CH3CH2I adsorbed on the MeCp-precovered Ru(0001) surface (1.9 MeCp/nm²), simulation cell of 1.59 nm² in the surface plane
functional: rev-vdW-DF2
Bader net charge Q_ads: 0.07 e
adsorption-induced work function shift Δφ: -0.34 eV
harmonic ν_max of the adsorbate: 3040 cm-1

H2O2* on Ir(111) bearing 2.5 pre-adsorbed N,N′-dimethylacetamidinate (Me-amd) ligands per nm², 1.61 nm² cell, Me-amd: N,N'-dimethylacetamidinate
functional: rev-vdW-DF2
Bader net charge Q_ads: -0.14 e
adsorption-induced work function shift Δφ: 0.28 eV
harmonic ν_max of the adsorbate: 3178 cm-1

MoF6 on Al-precovered Mo(110) (14.3 Al/nm²), simulation cell of 1.12 nm² in the surface plane
functional: rev-vdW-DF2
remark: an adsorbed state may be short-lived
Bader net charge Q_ads: -2.58 e
adsorption-induced work function shift Δφ: 0.81 eV
harmonic ν_max of the adsorbate: 652 cm-1